Computed values

Formula & Space group & System & Method & Result \\
\hline
lithium niobate-type MgTiO3 & - & - & rigid-ion Morse (force field) & shear modulus (Hill average) 103.7 GPa; Young's modulus (Hill average) 264.3 GPa; elastic constant C11 344.7 GPa; elastic constant C12 127.0 GPa; elastic constant C13 119.3 GPa; elastic constant C33 333.0 GPa \\
hexagonal Fr2ZnCdAs2 & P-6m2 & 1/1 superlattice & HSE12s & shear modulus (Hill average) 16.72 GPa; Young's modulus (Hill average) 41.86 GPa; elastic constant C11 70.48 GPa; elastic constant C12 28.54 GPa; elastic constant C13 6.87 GPa; elastic constant C33 42.68 GPa \\
tetragonal CuPdSn & I4/mmm & - & MACE-MPA-0 (machine-learned potential) & shear modulus (Hill average) 29.73 GPa; Young's modulus (Hill average) 81.44 GPa; elastic constant C11 128.5 GPa; elastic constant C12 89.90 GPa; elastic constant C13 90.61 GPa; elastic constant C33 139.1 GPa \\
cubic FeCoRuGe & F-43m & 1/1 superlattice & PET-OMat-S (machine-learned potential) & shear modulus (Hill average) 57.73 GPa; Young's modulus (Hill average) 158.5 GPa; highest zone-centre vibration of the computed cell 223.3 cm⁻¹; Poisson's ratio (Hill average) 0.372; longitudinal speed of sound in a polycrystal 5.503 km/s; transverse speed of sound in a polycrystal 2.480 km/s \\
monoclinic BaSrEuBi2 & P2/m & 1/1 superlattice & PET-OMat-S (machine-learned potential) & shear modulus (Hill average) 10.88 GPa; Young's modulus (Hill average) 28.58 GPa; Poisson's ratio (Hill average) 0.313; longitudinal speed of sound in a polycrystal 2.546 km/s; transverse speed of sound in a polycrystal 1.329 km/s; elastic Debye temperature 126.5 K \\
monoclinic ZnRuPt3 & P2/c & 2/2 superlattice & SevenNet-0 (machine-learned potential) & shear modulus (Hill average) 39.04 GPa; Young's modulus (Hill average) 110.0 GPa; Poisson's ratio (Hill average) 0.409; longitudinal speed of sound in a polycrystal 3.917 km/s; transverse speed of sound in a polycrystal 1.539 km/s; elastic Debye temperature 209.9 K \\
tetragonal Ta2Pd & P4/nmm & - & PET-OMat-S (machine-learned potential) & shear modulus (Hill average) 62.21 GPa; Young's modulus (Hill average) 167.9 GPa; elastic constant C11 246.3 GPa; elastic constant C12 183.3 GPa; elastic constant C13 144.1 GPa; elastic constant C33 242.5 GPa \\
trigonal YLu & P-3m1 & 2/2 superlattice & MACE-MPA-0 (machine-learned potential) & shear modulus (Hill average) 22.94 GPa; Young's modulus (Hill average) 59.63 GPa; Poisson's ratio (Hill average) 0.300; longitudinal speed of sound in a polycrystal 3.348 km/s; transverse speed of sound in a polycrystal 1.791 km/s; elastic Debye temperature 190.3 K \\
Ca2CdZnSe2S2 & Pm & 2 + 2 superlattice & PET-MAD-S 1.6+D3(BJ) (machine-learned potential) & shear modulus (Hill average) 8.03 GPa; Young's modulus (Hill average) 22.81 GPa; Poisson's ratio (Hill average) 0.419; longitudinal speed of sound in a polycrystal 4.010 km/s; transverse speed of sound in a polycrystal 1.496 km/s; elastic Debye temperature 167.0 K \\
monoclinic UAs2O6 & C2/m & - & MACE-MPA-0+D3(BJ) (machine-learned potential) & shear modulus (Hill average) 28.26 GPa; Young's modulus (Hill average) 69.00 GPa; highest zone-centre vibration of the computed cell 836.4 cm⁻¹; Poisson's ratio (Hill average) 0.221; longitudinal speed of sound in a polycrystal 3.510 km/s; transverse speed of sound in a polycrystal 2.101 km/s \\
tetragonal GaVO4 & I-4 & - & GGA-PBEsol & shear modulus (Hill average) 8.03 GPa; Young's modulus (Hill average) 18.48 GPa; elastic constant C11 31.27 GPa; elastic constant C12 -15.96 GPa; elastic constant C13 5.88 GPa; elastic constant C33 36.43 GPa \\
trigonal NbMoRu2Co2 & P-3m1 & 2/2 superlattice & MACE-MPA-0 (machine-learned potential) & shear modulus (Hill average) 120.1 GPa; Young's modulus (Hill average) 313.8 GPa; Poisson's ratio (Hill average) 0.306; longitudinal speed of sound in a polycrystal 6.465 km/s; transverse speed of sound in a polycrystal 3.419 km/s; elastic Debye temperature 475.5 K \\
monoclinic Ca2ZnCdP2 & Cm & 1/1 superlattice & GGA-PBEsol & shear modulus (Hill average) 30.96 GPa; Young's modulus (Hill average) 79.25 GPa; highest zone-centre vibration of the computed cell 282.8 cm⁻¹; median energy of the optical transitions 3.199 eV; Poisson's ratio (Hill average) 0.280; longitudinal speed of sound in a polycrystal 5.015 km/s \\
triclinic Ca2LaScCu2Se6 & P-1 & 2/2 superlattice & PET-OMat-S (machine-learned potential) & shear modulus (Hill average) 20.66 GPa; Young's modulus (Hill average) 54.26 GPa; Poisson's ratio (Hill average) 0.313; longitudinal speed of sound in a polycrystal 3.932 km/s; transverse speed of sound in a polycrystal 2.052 km/s; elastic Debye temperature 235.7 K \\
MoWPt4Pd4 & P2/m & 1 + 1 superlattice & MACE-MPA-0 (machine-learned potential) & shear modulus (Hill average) 98.78 GPa; Young's modulus (Hill average) 262.1 GPa; Poisson's ratio (Hill average) 0.327; longitudinal speed of sound in a polycrystal 4.884 km/s; transverse speed of sound in a polycrystal 2.478 km/s; elastic Debye temperature 332.8 K \\
trigonal CdHgTe2 & P3m1 & 3/3 superlattice & GGA-PBEsol & shear modulus (Hill average) 13.41 GPa; Young's modulus (Hill average) 36.31 GPa; Poisson's ratio (Hill average) 0.354; longitudinal speed of sound in a polycrystal 2.941 km/s; transverse speed of sound in a polycrystal 1.400 km/s; elastic Debye temperature 144.1 K \\